First-principles data

[r2SCAN+rVV10] amorphous SiO2 with 4.1 OH/nm², band of the antisymmetric N-C stretch of CH2 bonded to C and N (mixed with the skeletal bend at CH2 bonded to two C; 2 modes per cell) at the reacting site after the step O-H* + SiMe3(NC4H8) → O-SiMe2(NC4H8)* + CH4, cell area 1.5 nm² (remark: not checked against measurements; one small patch, and a learned potential made the glass; the product may have lower forms): integrated IR absorption intensity per cell, polarised along the surface normal = 32 km/mol
[PBEsol] (2×2)-O/Ru(0001), 0.25 ML in hcp hollow sites, band of the antisymmetric deformation of CH3 bonded to Pt (4 modes per cell) at the reacting site after the step Pt(MeCp)Me3 → Pt(MeCp)Me2* + Me*, cell area 1.0 nm² (remark: not checked against measurements; the product may have lower forms): integrated IR absorption intensity per cell, polarised along the surface normal = 2.0 km/mol
[PBEsol] Si(100)-(2×1), with one H on each dimer atom, band of the antisymmetric C-H stretch of CH3 bonded to C (2 modes per cell) at the reacting site after the step Si-H* + Ru(EtCp)(dmpd) → Si-Ru(EtCp)* + Hdmpd (dmpd = 2,4-dimethylpentadienyl), 1.2 nm² cell (remark: not checked against measurements; the product may have lower forms): integrated IR absorption intensity per cell, polarised along the surface normal = 3.3 km/mol
[rev-vdW-DF2] clean amorphous InGaZnO4 surface, band of the symmetric Zn-O stretch of O bonded to Al and three Zn (mixed with the motion of the slab's own bonds; one mode per cell) at the reacting site before the step AlMe2* → AlMe* + Me* (earlier: AlMe3 monomer dissociates at its bond to Me), cell area 1.2 nm² (remark: not checked against measurements; one small patch, and a learned potential made the glass; less sure, as it couples to atoms that were held): integrated IR absorption intensity per cell, polarised along the surface normal = 11 km/mol
[PBEsol] β-Si3N4(0001) surface terminated with 6.0 NH2 and 6.0 NH per nm², band of the rock of CH3 bonded to C (mixed with the rock of CH2 bonded to C and N; the lower in wavenumber of 2 such; 2 modes per cell) at the reacting site after the step N-H* + Hf(NEtMe)4 → N-Hf(NEtMe)3* + HNEtMe, cell area 1.5 nm² (remark: not checked against measurements; the product may have lower forms; rough, from few k-points): integrated IR absorption intensity per cell, summed over both in-plane polarisations = 13 km/mol
[PBEsol] adsorbate-free monoclinic HfO2(-111), band of the antisymmetric Hf-O stretch of O bonded to three Hf and Mo (one mode per cell) at the reacting site after the step MoCl5 → MoCl4* + Cl*, cell area 1.3 nm² (remark: not checked against measurements; the product may have lower forms; less sure, as it couples to atoms that were held): integrated IR absorption intensity per cell, polarised along the surface normal = 0.2 km/mol
[r2SCAN+rVV10] Mo(110) with no preadsorbed species, band of the bend of SiH bonded to three Mo (the lower in wavenumber of 2 such; one mode per cell) at the reacting site after the step SiH3(NiPr2) → SiH3* + NiPr2*, cell area 1.1 nm² (remark: not checked against measurements; the product may have lower forms): integrated IR absorption intensity per cell, polarised along the surface normal = 1.5 km/mol